Simulation summary

Compound  Space group  Case  Functional  Result  measured
Li2VGeO5  P4/nmm  tin dopant on a germanium site (Sn_{Ge}), substitution level 1/4  r²SCAN  net spin magnetic moment per cell 4 μ_B; max. atomic spin moment ms 0.776 μ_B  -
(10-10) hexagonal ScRuSi surface  -  17.8 Å slab  PBEsol  surface energy 2.4 J/m²  -
SrZn2P2  I4/mmm  -  PBEsol  cell volume per atom 19 Å³ per atom  -
(100) LaTiAlGe2 surface  I-4m2  10.2 Å slab  PBEsol  surface energy 1.5 J/m²  -
(110) SrZrPt2 surface  P4/mmm  4.8 Å slab  PBEsol  surface energy 1.0 J/m²  -
scheelite-type LiBiF4  -  -  HSE03  calculated VBM–CBM gap 6.0 eV  -
(11-20) K4ZnSb2 surface  R-3m  11.9 Å slab  HSE06  CBM depth below vacuum 2.1 eV  -
(100) KHS surface  Cmcm  7.0 Å slab  PBEsol  surface energy 0.2 J/m²  -
ScCo  Pm-3m  -  PBEsol+DMFT  calculated VBM–CBM gap 0.0 eV  band gap = 0 eV (CsCl type, a metal, no gap)
Ti5Co3  P4/mmm  -  BLYP  DOS near EF (about ±0.4 eV) 1.003 states/eV per atom; max. atomic spin moment ms 0.000 μ_B  -
VInGa3  R-3m  -  MACE-MPA-0 (machine-learned potential)  shear sound speed (polycrystalline) 2.476 km s⁻¹; Debye temperature from elastic constants 299.0 K  -
W2MoCo3  Pmm2  neutral cobalt vacancy (V_{Co}) (next to 6 Co, 1 Mo and 5 W), 36-atom supercell, referenced to the pure elements  PBEsol  formation energy E_f 2.0 eV  -